First-principles data

With GW (G₀W₀@r²SCAN), we obtain for ZrLu$_2$O$_5$ (Cmcm) (start: r²SCAN) a calculated electronic band gap of 6.23 eV. With HSE06, we obtain for CdAg$_2$SiTe$_2$S$_2$ (C2) a calculated electronic band gap of 1.63 eV. With HSE06, we obtain for sodium dysprosium tungstate (P2/c) (remark: 4f levels left out) a calculated electronic band gap of 5.07 eV. Calculations on HfS3 (P21/m) with DD-RSH-CAM with spin-orbit coupling yield a calculated electronic band gap of 2.24 eV. Experiment gives HfS3 (P21/m) an optical gap of 2.8 eV (ZrSe3 type, optical absorption). Calculations on LaYO$_4$ (Cm) with HSE06 yield a calculated electronic band gap of 5.42 eV. With r2SCAN, we obtain for Ga$_2$Th$_3$ (P4/mbm) a calculated electronic band gap of 0.00 eV. Calculations on barium yttrium oxide (BaY$_2$O$_4$) (Pnma) with DD-r²SCANH with spin-orbit coupling yield a calculated electronic band gap of 5.93 eV. Calculations on LiLaTl (P-6m2) with r2SCAN yield a calculated electronic band gap of 0.00 eV. With r²SCAN+U, we obtain for Ca15Cu16ZnO32 (C2/m) a calculated electronic band gap of 0.77 eV. Calculations on Y$_3$SbO$_6$ (R3) with HSEsol yield a calculated electronic band gap of 3.57 eV. With HSE06, we obtain for CuTbTe$_2$ (P3m1) (remark: 4f levels left out) a calculated electronic band gap of 1.08 eV. With HSE06, we obtain for Cu2CdGeTeSe3 (Cm) a calculated electronic band gap of 0.76 eV. With r2SCAN, we obtain for Nb$_2$Ta$_4$C$_5$ (C2/m) a calculated electronic band gap of 0.00 eV. Calculations on V$_3$Ti (Cmmm) with r2SCAN yield a calculated electronic band gap of 0.00 eV. Calculations on In$_5$Cd$_7$ (C2/m) with r2SCAN yield a calculated electronic band gap of 0.00 eV. Calculations on Ca$_3$SbBO$_3$ (P6$_3$/mmc) with HSE06 yield a calculated electronic band gap of 2.89 eV. Calculations on NaGaP (C2/m) with HSE06 yield a calculated electronic band gap of 1.05 eV. Calculations on AgSbSe (Pnma) with HSE06 with spin-orbit coupling yield a calculated electronic band gap of 0.48 eV. Calculations on Bi$_3$In$_2$Ba$_2$ (C2/m) with r²SCAN+rVV10 yield a calculated electronic band gap of 0.00 eV. With r2SCAN, we obtain for Ga$_{12}$TcDy$_4$ (Im$\bar{3}$m) (remark: 4f levels left out) a calculated electronic band gap of 0.00 eV. With HSE06, we obtain for CdPr$_3$N (Pm$\bar{3}$m) (remark: 4f levels left out) a calculated electronic band gap of 0.00 eV. With HSE06, we obtain for PtEr$_7$S$_5$ (Cmcm) (remark: 4f levels left out) a calculated electronic band gap of 0.00 eV. With r²SCAN+rVV10, we obtain for chromium oxide bromide (CrOBr) (Pmmn) a calculated electronic band gap of 1.27 eV. Calculations on beta-trilithium antimonide with HSE06 with spin-orbit coupling yield a calculated electronic band gap of 0.98 eV. In experiments on Li3Sb (Fm-3m), the band gap is 1.25 eV (β). With r2SCAN, we obtain for YPd5Au2 (I4/mmm) a calculated electronic band gap of 0.00 eV. Calculations on GaZnAgTe$_3$ (P$\bar{4}$) with HSE06 yield a calculated electronic band gap of 1.20 eV. Calculations on rubidium platinocyanide (Rb$_2$Pt(CN)$_4$) (Imma) with HSE06 yield a calculated electronic band gap of 3.20 eV. Calculations on titanium(II) selenide (TiSe) (P6$_3$/mmc) with LDA yield a calculated electronic band gap of 0.00 eV. Calculations on ZnCa$_2$O$_3$ (Cmc2$_1$) with HSE06 yield a calculated electronic band gap of 4.09 eV. Calculations on Zn$_7$Mg$_{40}$SrN$_{32}$ (Imm2) with r²SCANh yield a calculated electronic band gap of 1.88 eV. Calculations on ordered Mg$_{0.75}$Cd$_{0.25}$Se (Pm$\bar{3}$m) with G0W0 with spin-orbit coupling yield a calculated electronic band gap of 1.00 eV. Calculations on Sn$_{13}$Fe$_2$ (P$\bar{1}$) with r2SCAN yield a calculated electronic band gap of 0.00 eV.